Calculated properties

Formula; Space group; Theory; Result
lithium molybdenum iron arsenide (Li2MoFeAs2); P-4m2; r2SCAN; E_f -0.48 eV per atom
Y2RbSbS5; P2_1/c; r2SCAN; average volume per atom 27.0 A^3/atom